Task: estimate the MACE-MPA-0 (machine-learned potential) result for Sn₄Mn₆YGe₂ (#191).
Answer: mean atomic volume 17.0 Å^3/atom

Q: What does SevenNet-l3i5 (machine-learned potential) give for Sn substituting for Mo (next to 2 Mo, 2 S, 3 Se and 1 Te) in a sheet of Mo2Se2TeS (1 in 12)?
A: The energy of substitution is 0.92 eV.